InAl₂Bi₃ [#156], in the InAl₂Sb₃ lattice by rVV10 => average nearest-neighbor distance ⟨dNN⟩ 3.056 Å, average distance from the Bi site to its first coordination shell 3.381 Å
Sr₂SnTiO₆ [#123], in the Ba₂SnTiO₆ lattice by GGA-PBE => average nearest-neighbor distance ⟨dNN⟩ 2.188 Å, mean bond length between the Sr site and its 12 nearest neighbours 2.908 Å
Bi₂Te₂Se, nanosheet, under an in-plane biaxial strain of +2.4% by GGA-PBEsol => average nearest-neighbor distance ⟨dNN⟩ 3.058 Å, out-of-plane distance between the outermost atoms 7.016 Å, shortest center-to-vertex distance in the Te coordination polyhedron 3.050 Å, distance from Te to its farthest first-shell neighbor 3.050 Å
LiCaN [#62], (001) plane strained biaxially by +2%, remaining dimensions unchanged by GGA-PBEsol => average nearest-neighbor distance ⟨dNN⟩ 2.221 Å, shortest center-to-vertex distance in the Li coordination polyhedron 2.105 Å, distance from Li to its farthest first-shell neighbor 2.181 Å
MnFeGe₂ [#4], +1.6% axial strain along [100] at fixed cross-section by GGA-PBE => average nearest-neighbor distance ⟨dNN⟩ 2.398 Å, shortest center-to-vertex distance in the Mn coordination polyhedron 2.424 Å, distance from Mn to its farthest first-shell neighbor 2.931 Å
ordered Si₀.₅Ge₀.₁₂₅Sn₀.₃₇₅ [#8], (001) plane strained biaxially by -4.5%, remaining dimensions unchanged by r²SCAN => average nearest-neighbor distance ⟨dNN⟩ 2.417 Å, shortest center-to-vertex distance in the Sn coordination polyhedron 2.495 Å, distance from Sn to its farthest first-shell neighbor 2.661 Å
LiAgTa₂O₆ [#155], (0001) plane strained biaxially by +3%, remaining dimensions unchanged by GGA-PBEsol => average nearest-neighbor distance ⟨dNN⟩ 2.072 Å, shortest center-to-vertex distance in the Ag coordination polyhedron 2.387 Å, distance from Ag to its farthest first-shell neighbor 2.387 Å
Sn3CuO4 [P4mm], -2.4% biaxial strain in the (100) plane, other dimensions held by PBE+D3(BJ) => average nearest-neighbor distance ⟨dNN⟩ 2.053 Å, shortest center-to-vertex distance in the Cu coordination polyhedron 1.952 Å, distance from Cu to its farthest first-shell neighbor 1.952 Å
MgS [P63mc], -1.5% uniaxial strain along [1-100], other dimensions held by GGA-PBE => average nearest-neighbor distance ⟨dNN⟩ 2.449 Å, shortest center-to-vertex distance in the S coordination polyhedron 2.446 Å, distance from S to its farthest first-shell neighbor 2.460 Å
ordered SnZr₀.₅Ti₀.₅S₄, nanosheet by GGA-PBE => average nearest-neighbor distance ⟨dNN⟩ 2.525 Å, out-of-plane distance between the outermost atoms 2.994 Å, lattice parameter along the a axis 3.617 Å, cell length b 12.76 Å, mean bond length between the Sn site and its 6 nearest neighbours 2.585 Å
SrCdPCl [#25], in the CaCdPCl lattice by GGA-PBE => average nearest-neighbor distance ⟨dNN⟩ 2.677 Å, mean bond length between the Sr site and its 2 nearest neighbours 2.708 Å
Na₂CuF₄ [#14], +3% axial strain along [010] at fixed cross-section by GGA-PBE => average nearest-neighbor distance ⟨dNN⟩ 2.060 Å, shortest center-to-vertex distance in the Na coordination polyhedron 2.335 Å, distance from Na to its farthest first-shell neighbor 2.805 Å